Calculated properties

[HSE06] RbSb (P2_1/c), (010) surface, 10.7 Å thick: ionization potential = 3.08 eV
[PBEsol] Nb14WZn (P4/mmm), neutral Nb vacancy (site 1 of 5), 32-atom cell, from the pure elements: formation energy = 2.67 eV
[PBEsol] Y3PtAu2In3 (P-62m), (10-10) surface, 19.9 Å thick: work function = 3.59 eV
[MACE-MPA-0+D3(BJ) (machine-learned potential)] ReSeTe (P-1) (remark: without LO-TO splitting): highest zone-center phonon = 255 cm-1